Computed values

gas-phase dissociative ionization e⁻ + MoO2(NH2)(iPr-amd) → MoO(NH2)(iPr-amd)⁺ + O + 2 e⁻, iPr-amd: N,N'-diisopropylacetamidinato; B2GP-PLYP-D3(BJ)//ωB97X-D3(BJ) (remark: not checked against measurements); minimum energy thermochemically required for the reaction at 0 K 11.80 eV
the reaction Al(CH3)F* → Al(CH3)* + F* on Al/Rh-terminated RhAl(110) precovered with 6.9 Al(CH3) per nm², 1.01 nm² cell; RPBE//rev-vdW-DF2 (remark: the saddle has no imaginary mode on a rigid slab; the surface itself rearranges; the layer rearranges into a higher form than its reference, and a lower one may exist); TS energy shift, covered minus clean surface, gas-referenced 2.84 eV
β-Si3N4 in P6_3/m, No. 176, pair made of a carbon-for-silicon substitution and a germanium-for-silicon substitution, charge +1, spin 1/2, about C1 symmetry, nucleus: Si with 4 N at 1.72 to 1.74 Å, 3.34 Å from the atom with the most spin; DD-PBE0 on HSE06 geometries; Voronoi atomic spin population ρ 0.001 electrons
gas-phase proton-transfer reaction In(NH2)2Cl + NH3 → In(NH2)3 + HCl; PBE0-D3(BJ)//ωB97X-D3(BJ); molar reaction enthalpy ΔrH at T = 298 K 115.9 kJ mol⁻¹
NiAl in Pm-3m, No. 221, randomly distributed substitutional Mg on Al sites, 11.8 per 100 lattice sites, or 24% of the Al sites, atoms at rest, averaged over directions; PBEsol + Kubo-Greenwood; ρ0 6.0 μΩ cm; specific residual resistivity of the defects ρ0/c 0.51 μΩ cm per % of sites
bixbyite In2O3, tellurium-for-oxygen substitution, net spin 0 μB at charge +4 and 1 μB at charge +3; HISS + one-dimensional multiphonon theory with HSE06 coupling (remark: it has rearranged away from the named sites; one charge is never the lowest (negative U); from an extrapolated curve; near or past the s-wave limit, so it only shows fast capture; such values missed their lab check badly, and real capture can be far faster); direct multiphonon electron capture cross-section at 300 K, charge state +4 2.6e-13 cm²
α-cristobalite SiO2(101) slab with 4.9 single Si–OH groups per square nanometer of surface, reaction O-Zr(NMe2)3* + H2 → O-ZrH(NMe2)2* + HNMe2 (co-reactant's ligand exchange; following O-H* + Zr(NMe2)4 → O-Zr(NMe2)3* + HNMe2; the grafted Zr is bonded to one O and one OH of the surface), 1.63 nm² cell; r2SCAN+rVV10 (remark: the starting surface has a lower form); zero-point correction to the barrier height measured from the adsorbed reactants 0.08 eV; vibrational zero-point contribution to the saddle-point energy relative to the reactants at infinite separation 0.12 eV; ΔZPE of adsorption prior to reaction 0.04 eV; ZPE contribution to ΔE_rxn (separated products relative to separated reactants) 0.18 eV
corundum (Al2O3), pair made of a lanthanum-for-aluminum substitution and an oxygen vacancy, in its lowest form at each charge; DD-r2SCAN (remark: not checked against measurements); relaxation volume in charge state +2 with the Fermi level at the valence band maximum 15.3 Å^3; charge-state +2 relaxation volume, Fermi level pinned to the conduction band edge 31.4 Å^3; dΔE_f/dε for (001) in-plane biaxial strain (positive in tension), q = +2, εF = 0 at the VBM -125 meV/%; rate of change of the formation energy with uniaxial-stress tensile strain along [100], q = +2, Fermi energy at the valence band edge, lowest value over orientations -67 meV/%; upper limit over orientations of the formation energy vs. tensile strain slope, uniaxial stress along [100], charge +2, Fermi energy at the valence band edge -11 meV/%
third transition state in the aqueous cleavage of the Sc-O bond of Sc(OH)2(H2O)-OSi(OH)3 (a cluster model of a silicate of Sc) by HF with H3O⁺, 3 further explicit waters, etchant at 1 mol/L, its parts already together, a path on which the metal first binds the new group; at this point: Sc-O breaks; B3LYP-D4/C-PCM; length of the Sc–O bond to the leaving group 2.721 angstrom; imaginary-mode frequency νi (magnitude) 68 cm⁻¹
freestanding (100)-oriented nonpolar Pbcn Hf0.5Zr0.5O2 thin film with a thickness of 6 cation layers, indexed on a 4.9 × 5.7 × 5.2 Å cell, Hf and Zr in alternate planes, with 1 HF taken up on each face per 30 Å² cell; one-shot HSE06 on r2SCAN+rVV10 orbitals and geometries (remark: not checked against measurements; sensitive to the arrangement of H; the k-mesh can miss a band edge); IP (average of both sides) 8.88 eV; electron affinity χ (two-surface average) 2.69 eV; calculated band gap Eg (counting any surface states) 6.19 eV
AlN, pair made of a boron-for-aluminum substitution and a hafnium-for-aluminum substitution, in its lowest form at each charge; DD-r2SCAN (remark: the spin is unsure; not checked against measurements); relaxation volume in charge state -1 with the Fermi level at the valence band maximum 5.7 Å^3; charge-state -1 relaxation volume, Fermi level pinned to the conduction band edge -1.4 Å^3; dΔE_f/dε for (001) in-plane biaxial strain (positive in tension), q = -1, εF = 0 at the VBM -286 meV/%; rate of change of the formation energy with uniaxial-stress tensile strain along [100], q = -1, Fermi energy at the valence band edge, lowest value over orientations -150 meV/%; upper limit over orientations of the formation energy vs. tensile strain slope, uniaxial stress along [100], charge -1, Fermi energy at the valence band edge -40 meV/%
(100)-oriented SnO2 surface in P4_2/mnm, No. 136, rutile-type structure, 19.0 Å slab, relaxed in the 1×1 cell, cut between atomic planes 0.53 Å apart, with O outermost on both sides, for the O atom 1.90 Å below the outermost atom; DFT (r2SCAN); z − z_bulk (z along the outward surface normal) 0.09 angstrom; displacement parallel to the surface from the ideal bulk site 0.12 angstrom; Bader charge -1.27 e; shortest O-Sn interatomic distance 2.041 angstrom
alpha-TeO2 in P41212, Au on Te's site; hybrid DFT (HSE06); d_min(Au–O), q = -3 2.03 angstrom; off-centre displacement of the Au atom at charge -3 0.95 angstrom; d_min(Au–O), q = -5 2.11 angstrom; off-centre displacement of the Au atom at charge -5 0.88 angstrom
near-surface diffusion of N deeper into Si/Ti-terminated Ti5Si3(0001), 2.1 N atoms/nm², from its most stable site on the surface to that up to 2.15 Å deep; rev-vdW-DF2 + harmonic transition-state theory (remark: not checked against measurements); log10 k (k in s⁻¹) at 200 °C 8.7; log10 k (k in s⁻¹) at 300 °C 9.4; log10 k (k in s⁻¹) at 400 °C 9.9
zircon-type ZrSiO4, fluorine-for-oxygen substitution, charge 0, spin 1/2, about Cs symmetry, nucleus: Zr with 8 O at 2.12 to 2.31 Å, 3.63 Å from the atom with the most spin; r2SCAN on HSE06 geometries (remark: hardly checked against measurements for such a metal; this charge is never the stable one; the orbital term is left out, and may be large; the isotropic part lacks core polarization; in a test radical the isotropic part was over 25% off the all-electron value); anisotropic component (A∥ − A_iso)/2 of the ⁹¹Zr hyperfine tensor -0.62 MHz
non-crystalline In–Ga–Zn oxide with [In]:[Ga]:[Zn] = 2:1:3, O atom (bonded to 1 In, 1 Ga and 1 Zn; 3.88 Å from the defect) at an O vacancy holding one H (charge +1; as H on metal; the missing O was bonded to 1 In and 2 Zn; nearest metals Zn at 1.8 Å, In at 2.0 Å, Zn at 2.6 Å, Zn at 3.4 Å and Zn at 3.4 Å); DFT (r2SCAN) (remark: such values missed their lab check; a learned potential made the glass); C_Q(¹⁷O) 4.94 MHz; asymmetry parameter of the nuclear quadrupole interaction 0.50
Al–acac bond scission in Al(acac)(CH3)2* yielding Al(CH3)2* + acac* on Pt(111), acac: acetylacetonate; r2SCAN+rVV10//rev-vdW-DF2 (remark: the same calculation in rev-vdW-DF2 missed its lab check; a bond is so stretched that an adsorbate may be little more than its pieces; a reactant or product has no intact minimum; further bonds break past the saddle); forward barrier Ea,fwd, referenced to the adsorbed reactant 0.75 eV
amorphous oxide of In and Ga in the atomic ratio 1:1, O atom (bonded to 1 In and 2 Ga; to 2 In and 2 Ga without the defect; 3.49 Å from the defect) at an O vacancy (charge +2; the missing O was bonded to 1 In and 2 Ga; nearest metals Ga at 1.8 Å, In at 1.9 Å, Ga at 2.9 Å, Ga at 3.2 Å and In at 3.7 Å); DFT (r2SCAN) (remark: such values missed their lab check; a learned potential made the glass); C_Q(¹⁷O) 5.83 MHz; asymmetry parameter of the nuclear quadrupole interaction 0.76
F at an interstitial site in amorphous Ga-Zn oxide (Ga:Zn = 1:1 at. ratio), mean over sites, Fermi level at the conduction band minimum, against ½F2; HISS (remark: a learned potential made the glass; not checked against measurements); formation energy in charge state -1 -4.31 eV
polar orthorhombic (Pca21) Hf0.5Zr0.5O2 with Sc on 6.25% of the cation sites and W on 3.12% of the cation sites, stress-free, one quasi-random Zr15Hf14Sc2WO64 cell, uniform polarization reversal through the tetragonal structure; DFT-PBEsol (remark: not checked against measurements); activation barrier for ferroelectric switching 59.7 meV per formula unit; energy of the polarization-reversed state with respect to the starting state, for a fixed dopant arrangement -0.9 meV per formula unit; spontaneous polarisation along c, taken as half the switched charge 54.0 μC/cm2
wurtzite BeO, stress-free, lowest unconstrained path found for polarization reversal in 48 formula units; DFT (LDA) (remark: not checked against measurements); activation barrier for ferroelectric switching 66.2 meV per formula unit
InGaZnO4 in P2/m, No. 10, pair made of an indium vacancy and interstitial hydrogen, with its cations ordered, on the In site with 6 O neighbours at a mean 2.19 Å, net spin 1 μB at charge -1 and 0 μB at charge -2; hybrid DFT (HSE06); (-2/-1) CTL above the VBM 1.27 eV; (-2/-1) CTL below the CBM 1.75 eV
TiC in Fm-3m, No. 225, rhodium diffusing by the vacancy mechanism, on C's site, paired with a vacancy of C, rich limits set by the pure elements or spontaneous vacancies, ignoring other compounds; PBEsol on r2SCAN geometries (remark: the same calculation in r2SCAN missed its lab check; diffusion in real samples may be far faster); activation energy for diffusion including vacancy formation in the titanium-rich limit 2.03 eV; activation energy for diffusion including vacancy formation in the carbon-rich limit 2.70 eV
gaseous LaCl(NEt2), name: chloro(diethylamido)lanthanum; ωB97M-V//ωB97X-D3(BJ) (remark: not checked against measurements); AEA (anion rearranges) 0.86 eV